Calculated properties

Pb₃SSe₂ [C2/m, No. 12], Immm ordering by DFT-PBEsol → total energy with respect to the C2/c-ordered phase 0.167 meV/atom
SbTeSe₄ [C2/m, No. 12], R3̄m ordering by OFR2 (remark: doubtful: it includes the strain energy of another functional's geometry) → total energy with respect to the C2/c-ordered phase -1.828 meV/atom